Simulation summary

Crystal & Functional & Remark & Standard deviation over sites beside voids of the effective correlation energy U [eV] \\
\hline
molecular O2 interstitial defect in amorphous InZnO (In/Zn = 1/1) & HSE06 & a learned potential made the glass; not checked against measurements, and a related check on crystals missed; the sites that gave a value needn't be typical & 0.40 \\